{"formula": "monoclinic Sr4CrFeO6", "sg": "C2/m", "case": "-1.6% axial strain in the [001] direction", "xc": "vdW-DF2", "remark": "doubtful", "strain-induced change in total energy [meV per atom]": 4.415, "uniaxial stress (+ tensile, − compressive) [GPa]": -3.653}